Computed values

Compound & Space group & Case & Functional & Result \\
\hline
CdMnSe$_{2}$ & #166 & - & DFT-PBE & average DOS within approximately ±0.4 eV of the Fermi level 0.147 states/eV per atom; largest on-site spin moment 4.255 μ_B \\
ZrTi$_{5}$N$_{6}$ & #12 & uniaxial strain ε = +1% along [100] & DFT-PBEsol & average DOS within approximately ±0.4 eV of the Fermi level 0.411 states/eV per atom; E$_{strain}$ 1.239 meV/atom; σ$_{uniaxial}$ (tensile > 0) 4.165 GPa \\